Simulation summary

- gas-phase reaction TiMeCl3 → TiMeCl2 + Cl: ωB97M-V//PBE0-D3(BJ) bond strength as the dissociation enthalpy at T = 298 K 393.4 kJ/mol, Gibbs free energy of reaction at 298 K and 1 bar 348 kJ/mol, Gibbs free energy of reaction at 500 K and 1 bar 318 kJ/mol, Gibbs free energy of reaction at 700 K and 1 bar 289 kJ/mol
- pristine NiSi(010) in the Pnma setting with b as the smallest lattice parameter, surface Si atom (bonded to 4 Ni and Si, and to O of the adsorbate; 0.2 Å above the adsorbate-free surface's top heavy atom; one of 3 alike) beside intact adsorbed RuO4, θ = 0.89 nm⁻²: r²SCAN ΔSCF on r²SCAN+rVV10 geometries (remark: its lab check passed, but had no case like this; the thin slab distorts; the surface is metastable, as it has a lower form; partly dissociated, with a bond stretched by over 18%; at best metastable, as a reacted form is lower) silicon 2p3/2 electron binding energy below the Fermi level after calibration against a single experimental peak 99.67 eV, Si 2p3/2 BE shift from the substrate signal 0.10 eV, Si 2p3/2 core-level shift excluding final-state screening, relative to the same line of the substrate -0.29 eV, final-state (screening) contribution to the Si 2p3/2 binding energy shift from the substrate line 0.39 eV
- two-atom system of uncharged Ne and Ca in free space, most stable electronic state found: scalar-relativistic r²SCAN energy of the HOMO with the atoms 0.4 Å apart -4.33 eV, energy of the HOMO with the atoms 0.45 Å apart -2.93 eV, energy of the HOMO with the atoms 0.5 Å apart -4.00 eV, energy of the HOMO with the atoms 0.6 Å apart -3.51 eV, energy of the HOMO with the atoms 0.7 Å apart -2.75 eV, energy of the HOMO with the atoms 0.8 Å apart -2.12 eV
- Pd2Si (P-62m, no. 189), random distribution of Si on the Pd sublattice, Pd-site fraction 9%, overall site fraction 5.8/100, no phonons, direction-averaged: r²SCAN + Kubo-Greenwood on PBEsol geometries (remark: not checked against measurements; part may come from the host's own distortion; many defects may have changed form on relaxing; a cell changed shape, which a film might not allow) residual resistivity ρ_0 133 μΩ-cm, ρ_res/c (c = defect concentration) 23 μΩ cm per % of sites
- interstitial Co inside the layer in free-standing monolayer 2H-WS2: HSE (remark: the same atoms are lower as another defect; not checked against measurements) binding energy of the free neutral atom to the sheet (positive if bound) -3.02 eV
- NbAs (I4_1md, no. 109), suspended 0.62 nm diameter [100]-oriented nanowire, Nb3As3 per period, 6 atoms in total: RPBE on rescaled r²SCAN geometries N(E_F) 0.772 states/(eV atom)
- gaseous AgCl(CNMe), name: chloro(methyl isocyanide)silver: binary-encounter-Bethe (BEB) theory on Hartree-Fock orbitals with an ωB97M-V threshold (remark: not checked against measurements; Hartree-Fock's electronic state may differ from DFT's) total electron ionization cross section at 10 eV 0.311 Å², total electron ionization cross section at 12 eV 1.30 Å², total electron ionization cross section at 15 eV 2.82 Å², total electron ionization cross section at 20 eV 5.68 Å², total electron ionization cross section at 30 eV 9.92 Å², total electron ionization cross section at 50 eV 13.5 Å²
- amorphous form of Ga2O3, Ga atom (neighbours O at 1.82, 1.89 and 1.92 Å; nearest metal Ga at 3.02 Å; 1.72 Å from the defect) with the most spin in its sphere at an O vacancy (charge +1; the missing O was bonded to 3 Ga; nearest metals Ga at 1.7 Å, Ga at 2.0 Å, Ga at 2.3 Å, Ga at 3.1 Å and Ga at 3.2 Å): LAK on r²SCAN geometries (remark: not checked against measurements; a learned potential made the glass; the isotropic part lacks core polarization; this form is never the stable one in HSE06) isotropic hyperfine coupling a_iso of gallium-69 3261 MHz, smallest-magnitude ⁶⁹Ga A-tensor principal value 3179 MHz, gallium-69 principal hyperfine parameter A of intermediate magnitude 3182 MHz, largest-magnitude principal value of the ⁶⁹Ga hyperfine tensor 3421 MHz